amine-functionalized monoclinic HfO2(001) bearing 3.8 bridging NH2 and 3.8 bridging OH groups per square nanometer, MoCl5 adsorbed, slab cell with a surface area of 1.06 nm² | HSE06-D3(BJ)//r2SCAN+rVV10 (remark: not checked against measurements; the adsorbed molecule has a nearly broken bond; the slab has a lower form) | molecular adsorption energy (negative if bound) -2.19 eV
Ru(0001) (clean surface), TiI4 adsorbed on a full inhibitor layer of butanethiol (bound by BuSH → C4H9S* + ½ H2; 5.7 per nm²), less one molecule per cell,, slab cell with a surface area of 1.57 nm² | r2SCAN+rVV10 (remark: not checked against measurements; the adsorbed precursor is ionized, so this holds only at about one per cell) | molecular adsorption energy (negative if bound) -1.19 eV
W(110) (clean surface), bis(acetylacetonato)dioxomolybdenum adsorbed on a full inhibitor layer of acetic acid (bound by AcOH → C2H3O2* + ½ H2; 7.4 per nm²), less one molecule per cell,, slab cell with a surface area of 1.48 nm² | r2SCAN+rVV10 (remark: not checked against measurements) | molecular adsorption energy (negative if bound) -0.79 eV
hydroxylated wz-ZnO(0001) slab with a bridging OH surface density of 5.6 nm⁻², bis(ethylcyclopentadienyl)ruthenium adsorbed on a full inhibitor layer of aniline (bound by aniline + OH* → C6H6N* + H2O; 4.9 per nm²), less one molecule per cell,, slab cell with a surface area of 1.44 nm² | r2SCAN+rVV10 (remark: not checked against measurements; the polar slab has an unscreened field) | molecular adsorption energy (negative if bound) -0.73 eV
NiSi(010) without adsorbates, in the Pnma convention that takes b as the shortest axis, tetrakis(dimethylamido)hafnium adsorbed, slab cell with a surface area of 1.13 nm² | RPBE//r2SCAN+rVV10 (remark: not checked against measurements; crowded by its periodic images; the slab has a lower form) | molecular adsorption energy (negative if bound) -0.12 eV
Cu(111) (clean surface), HfCl4 adsorbed on a full inhibitor layer of thiophene (bound by thiophene → C4H3S* + ½ H2; 4.7 per nm²), less one molecule per cell,, slab cell with a surface area of 1.48 nm² | optB88-vdW//r2SCAN+rVV10 (remark: not checked against measurements; the inhibitors move aside, over an unknown barrier) | molecular adsorption energy (negative if bound) -0.43 eV
bare TaN(100), cubic phase, distorted, pentakis(dimethylamido)tantalum adsorbed on a full inhibitor layer of aniline (bound by aniline → C6H6N* + ½ H2; 3.9 per nm²), slab cell with a surface area of 1.54 nm² | optB88-vdW//r2SCAN+rVV10 (remark: not checked against measurements; its electronic state is in doubt; the ideal slab's distortion is peculiar to this cell) | molecular adsorption energy (negative if bound) -0.92 eV
amorphous WO3 slab with a surface OH density of 4.1 per nm², modeling the native oxide on tungsten, H2O adsorbed on a full inhibitor layer of butylphosphonic acid (bound by BuPO3H2 + OH* → PC4H10O3* + H2O; 1.4 per nm²), slab cell with a surface area of 1.46 nm² | optB88-vdW//r2SCAN+rVV10 (remark: r2SCAN+rVV10 missed its lab check on layers' densities and losses; one patch of a glass that a learned potential made) | molecular adsorption energy (negative if bound) -0.64 eV
Si(100)-(2×1), with one H on each dimer atom, carrying the product of Si-H* + Ru(cymene)(chd) → Si-Ru(cymene)(chd·H)*, H2 adsorbed, slab cell with a surface area of 1.18 nm² | optB88-vdW//r2SCAN+rVV10 (remark: not checked against measurements; the precursor's own reaction is doubtful) | molecular adsorption energy (negative if bound) -0.11 eV
TiN(100) (clean surface), TiI4 adsorbed on a full inhibitor layer of butanethiol (bound by BuSH → C4H9S* + ½ H2; 5.6 per nm²), slab cell with a surface area of 1.78 nm² | rev-vdW-DF2//r2SCAN+rVV10 (remark: not checked against measurements; its electronic state is in doubt; the reference layer relaxed to a lower form) | molecular adsorption energy (negative if bound) -0.40 eV
a-SiO2 slab with 4.1 surface OH per nm², dicobalt hexacarbonyl tert-butylacetylene adsorbed on a full inhibitor layer of (dimethylamino)trimethylsilane (bound by SiMe3(NMe2) + H* → SiC3H9* + C2H7N; 2.8 per nm²), slab cell with a surface area of 1.45 nm² | optB88-vdW//r2SCAN+rVV10 (remark: not checked against measurements; one patch of a glass that a learned potential made; the slab has a lower form) | molecular adsorption energy (negative if bound) -0.91 eV
clean (001) surface of C54-type TiSi2, MoCl5 adsorbed on a full inhibitor layer of bis(dimethylamino)dimethylsilane (bound by SiMe2(NMe2)2 → SiC4H12N* + C2H6N*; 1.3 per nm²), slab cell with a surface area of 1.57 nm² | optB88-vdW//r2SCAN+rVV10 (remark: not checked against measurements; includes a rearrangement of the surface; the inhibitors move aside, over an unknown barrier; the slab has a lower form) | molecular adsorption energy (negative if bound) -5.49 eV